{"compound": "trigonal Ga3AlIn2N6", "space_group": "No. 157", "method": "PET-MAD-S 1.6 (machine-learned potential)", "remark": "without LO-TO splitting", "highest-frequency Γ mode without LO–TO splitting [cm-1]": 741}
{"compound": "hexagonal Li2AgP", "space_group": "No. 194", "system": "(0001) face, 19.0 Å thick", "method": "PET-OMat-S (machine-learned potential)", "surface energy [J/m^2]": 0.4}
{"compound": "tetragonal LaPd2Ge2", "space_group": "No. 139", "system": "(100) face, 4.4 Å thick", "method": "DFT-PBE", "electronic DOS in a window of about ±0.2 eV centered on the Fermi energy [states/eV per atom]": 0.844}
{"compound": "rhombohedral Sb2Se2Te", "space_group": "No. 160", "system": "2D slab, 1L", "method": "PET-OMAD-S+D3(BJ) (machine-learned potential)", "cleavage energy Ecl [J/m^2]": 0.7}
{"compound": "orthorhombic iron monoboride (FeB)", "space_group": "No. 63", "system": "(001) face, 7.4 Å thick", "method": "DFT-PBE", "work function [eV]": 4.9, "experiment": "FeB (Pnma): work function = 3.6 eV"}
{"compound": "orthorhombic Hg2GeO4", "space_group": "No. 70", "system": "2D slab, 1L", "method": "PBE+D3(BJ)", "remark": "doubtful", "electron effective mass m* [mₑ]": 0.62}
{"compound": "Ta2AsP", "system": "(010) film, about 8 Å thick ({100} on the underlying tetragonal axes), with Sb for the outermost As", "method": "DFT (LDA)", "work function [eV]": 4.9}
{"compound": "β-lead fluoride", "system": "(111) face, 6.8 Å thick", "method": "DFT (LDA)", "valence band maximum below the vacuum level [eV]": 6.8}